Calculated properties

r²SCAN0 predicts that O6 Si2 Sn1 (space group No. 5) (at the lattice parameters of GeSi2O6) has a computed band gap Eg of 6.4 eV.